Computed values

With r2SCAN, we obtain for Cu4AgSn (C2/m) an energy of formation of 0.1 eV/atom.
Calculations on LaZnGa (P63mc) with BLYP (remark: doubtful: it includes the strain energy of another functional's geometry) yield an energy of formation of -0.6 eV/atom.
With r2SCAN, we obtain for TiNbAlC (P-3m1) an energy of formation of -0.7 eV/atom.
Calculations on Sc4Bi2SeS (I-4m2) with r2SCAN+D3(BJ) yield an energy of formation of -1.4 eV/atom.
Calculations on C4H12Cl6O4Ta2 (P-1) with r2SCAN+D3(BJ) yield an energy of formation of -1.0 eV/atom.
With TM, we obtain for Mg2Hg2S3Te (Pmmm) an energy of formation of -0.6 eV/atom.
Calculations on NaIn3As2S2 (P-4m2) with BEEF-vdW yield an energy of formation of -0.6 eV/atom.
Calculations on Ag2HgSiS2Se2 (C2) with r2SCAN yield an energy of formation of -0.4 eV/atom.
With r2SCAN, we obtain for Ga4B3P7 (Imm2) an energy of formation of -0.3 eV/atom.
With PBEsol, we obtain for BaNiSn2 (Cmcm) an energy of formation of -0.5 eV/atom.
With r2SCAN, we obtain for Li3AgAl4O8 (R-3m) an energy of formation of -2.6 eV/atom.
Experimentally, ZrO2 (monoclinic, P21/c) has a formation enthalpy of -258.5 kcal/mol (298 K). With LDA, we obtain for anatase-type ZrO2 an energy of formation of -3.8 eV/atom.
With PBEsol, we obtain for Co4Ni3Ag (P2/m) an energy of formation of 0.2 eV/atom.
Calculations on Au2InSn4 (R-3m) with PET-OMAD-S (machine-learned potential) yield an energy of formation of -0.1 eV/atom.
Calculations on Mn6S4SeTe (Cm) with r2SCAN+rVV10 (remark: not the ground state; doubtful: it includes the strain energy of another functional's geometry) yield an energy of formation of -0.9 eV/atom.
Calculations on Sr2NiO2ClI (I4mm) with LDA (remark: doubtful: it includes the strain energy of another functional's geometry) yield an energy of formation of -2.4 eV/atom.
With PBE, we obtain for Ti3RuFe2Ge3 (Ima2) an energy of formation of -0.6 eV/atom.
Calculations on Ta6FeSb2 (P-62m) with MACE-MPA-0 (machine-learned potential) yield an energy of formation of 0.0 eV/atom.
Calculations on K2Sn2O5 (C2/m) with TPSS yield an energy of formation of -1.6 eV/atom.
Calculations on MgCu2SiS2TeSe (Cc) with PBEsol yield an energy of formation of -0.4 eV/atom.
Calculations on SrHfS3 (R-3) with LDA (remark: doubtful: it includes the strain energy of another functional's geometry) yield an energy of formation of -1.9 eV/atom.
Calculations on CoN (Fm-3m) with RPA@PBEsol (remark: doubtful: it includes the strain energy of another functional's geometry) yield an energy of formation of 0.5 eV/atom.
Calculations on Zn2SSe (Pmn21) with r2SCAN yield an energy of formation of -0.9 eV/atom.
With r2SCAN, we obtain for PuAsTe (P4/nmm) an energy of formation of -1.2 eV/atom.
With PBEsol, we obtain for RbV2S2O (P4/mmm) an energy of formation of -1.5 eV/atom.
With PBEsol, we obtain for CdMg2ZnS4 (P3m1) an energy of formation of -1.0 eV/atom.
With PBEsol, we obtain for TaCo4Au (F-43m) an energy of formation of -0.1 eV/atom.
With RPA@r2SCAN, we obtain for BaRu2AsP (I4mm) an energy of formation of -0.8 eV/atom.
Calculations on Sc6LuGaO (F-43m) with rMS-RPBEl yield an energy of formation of -0.7 eV/atom.
With r2SCAN+D3(BJ)+SOC, we obtain for Ag2LaSbTe3S (Pm) an energy of formation of -0.7 eV/atom.
With AM05, we obtain for SrPtBr6 (R-3) an energy of formation of -1.2 eV/atom.
Calculations on AuNbN2 (R-3m) with PBEsol yield an energy of formation of -0.4 eV/atom.